Simulation summary

compound, space group, system, functional, remark, substitution energy E_sub [eV]
hexagonal Ti4N2PSb, "P-6m2, #187", "oxygen on the phosphorus site, substitution level 1/4", HSE, doubtful: it includes the strain energy of another functional's geometry, -1.5
Mo3Ir, Pm-3n, "Pt substituting for Ir, 1 in 8", GGA-PBEsol, -, -0.1
CrAl5, C2/c, "Mn substituting for Cr, 1 in 6", MS-B86bl, doubtful: it includes the strain energy of another functional's geometry, -0.1
trigonal NbS, "P-3m1, #164", "palladium on the niobium site, substitution level 1/18", HSE, doubtful: it includes the strain energy of another functional's geometry, 0.9
triclinic Cu2C3S3, "P-1, #2", "aluminum on the carbon site (site 1 of 3), substitution level 1/12", HSE, doubtful: it includes the strain energy of another functional's geometry, 0.7
cubic BaSnO3, -, "silver on the tin site, substitution level 1/7", GGA-PBEsol, -, 6.6
tetragonal Ta4FeCu, "P4/mcc, #124", "chromium on the iron site, substitution level 1/4", GGA-PBEsol, -, 1.0
rhombohedral Bi2Se3, -, "sodium on the bismuth site, substitution level 1/14", r2SCAN+rVV10, -, 0.2
cubic Ra2YOsO6, "Fm-3m, #225", "nitrogen on the oxygen site, substitution level 1/18", BEEF-vdW, not the ground state; doubtful: it includes the strain energy of another functional's geometry, 4.4
Pt2Cu, P3m1, "Pd substituting for Pt (site 1 of 4), 1 in 24", r2SCAN+D3(BJ)-ATM, -, 0.0
RbGeBr2I, P21/m, "Te substituting for I, 1 in 6", r²SCAN, doubtful: it includes the strain energy of another functional's geometry, 1.9
trigonal In2GaAlAs4, "P3m1, #156", "germanium on the indium site (site 1 of 2), substitution level 1/8", BEEF-vdW, -, 0.8